First-principles data

hybrid DFT (HSE06) gives tetragonal Pb₄ZnSe₄Te in No. 107 a theoretical band-gap energy of 0.78 eV. r2SCANh gives trigonal Cd₂PbSSe₂ in No. 156 (constrained to the PbGe₂SSe₂ lattice) a theoretical band-gap energy of 0.86 eV. DFT (r2SCAN) gives trigonal ULi₄Rb₂O₆ in No. 164 a theoretical band-gap energy of 2.41 eV. DFT (r2SCAN) predicts that orthorhombic PdCs₂F₃Br in No. 38 has a theoretical band-gap energy of 1.92 eV. BEEF-vdW gives hexagonal Pd₆NbTa in No. 187 (biaxial ε_∥ = +1%, (112̄0) plane) a theoretical band-gap energy of 0.00 eV. hybrid DFT (HSE06) gives monoclinic CdClI in No. 11 a theoretical band-gap energy of 3.36 eV. B3LYP gives orthorhombic SnGe₃Te₄ in No. 47 (under an applied pressure of 1 GPa) a theoretical band-gap energy of 0.51 eV. DFT-PBEsol gives hexagonal GaTi₆Si in No. 187 a theoretical band-gap energy of 0.00 eV. hybrid DFT (HSE06) predicts that tetragonal Mo₈V in No. 139 (biaxial ε_∥ = +0.8%, (001) plane) has a theoretical band-gap energy of 0.00 eV. DFT (r2SCAN) gives monoclinic Yb₃AgK₂S₆ in No. 12 (remark: doubtful: a missing or small moment may come from starting with too little spin, or none) a theoretical band-gap energy of 0.00 eV. HISS gives SrMg2Hg2 in I4/mmm a theoretical band-gap energy of 0.00 eV. HSE06+D3(BJ) predicts that trigonal Mo₂VS₄Te₂ in No. 156 (constrained to the WMo₂S₄Te₂ lattice) has a theoretical band-gap energy of 0.00 eV.